{"compound": "cubic CsKTe", "space_group": "F-43m, no. 216", "method": "r2SCAN", "static dielectric constant": 6.2}
{"compound": "tetragonal Mg2CuGaSe4", "space_group": "I-42m, no. 121", "system": "+2.4% uniaxial strain along [110], other dimensions held", "method": "PBEsol", "remark": "doubtful", "static dielectric constant": 10.0}
{"compound": "tetragonal ordered BaSe0.75Te0.25", "space_group": "I4/mmm, no. 139", "system": "+0.5% uniaxial strain along [110]", "method": "PBEsol", "static dielectric constant": 14.6}
{"compound": "orthorhombic BaTiO3", "space_group": "Amm2, no. 38", "system": "+2.25% shear strain between [100] and [001]", "method": "r2SCAN", "static dielectric constant": 42.5, "experiment": "unstrained BaTiO3 (orthorhombic perovskite, Amm2): static permittivity = 800 (213 to 268 K, approximate, below 100 MHz)"}
{"compound": "rhombohedral CaMgSe2", "space_group": "R-3m, no. 166", "method": "PBEsol", "static dielectric constant": 14.1}
{"compound": "trigonal Ga2Al4P3As3", "space_group": "P3m1, no. 156", "method": "r2SCAN", "static dielectric constant": 10.6}
{"compound": "Zr3TiO8", "space_group": "P-43m", "system": "+1.6% biaxial strain in the (001) plane", "method": "r2SCAN", "static dielectric constant": 30.6}
{"compound": "hexagonal MoO3", "space_group": "P63, no. 173", "system": "+1.2% biaxial strain in the (10-10) plane", "method": "r2SCAN", "static dielectric constant": 14.6, "experiment": "unstrained MoO3 (phase not stated): static permittivity = 12 (77 K, at 10 kHz)"}
{"compound": "monoclinic K2YBiSe3S", "space_group": "Pm, no. 6", "method": "r2SCAN", "static dielectric constant": 19.0}
{"compound": "CsGaS2", "space_group": "R-3m", "method": "PBEsol", "static dielectric constant": 18.0}
{"compound": "cubic Ca4Po3Te", "space_group": "Pm-3m, no. 221", "system": "+3.6% biaxial strain in the (001) plane, other dimensions held", "method": "r2SCAN", "static dielectric constant": 15.3}
{"compound": "orthorhombic RbBeCl3", "space_group": "Cmc21, no. 36", "method": "r2SCAN+D4", "static dielectric constant": 5.2}
{"compound": "tetragonal RbMgH2F", "space_group": "P4/mmm, no. 123", "system": "+1.5% uniaxial strain along [110]", "method": "PBEsol+D4", "static dielectric constant": 8.6}
{"compound": "Mg2SnGeN4", "space_group": "Pmn21", "system": "-1% uniaxial strain along [100]", "method": "PBEsol", "static dielectric constant": 9.8}
{"compound": "cubic Cs6OTe2", "space_group": "Fm-3m, no. 225", "method": "N12", "static dielectric constant": 12.7}
{"compound": "BaBiPO6", "space_group": "P312", "method": "r2SCAN+D3(BJ)-ATM", "static dielectric constant": 12.2}